Simulation summary

Pd2Mg3 (space group P-3m1, trigonal)
functional: WC
formation energy per atom: -0.53 eV atom⁻¹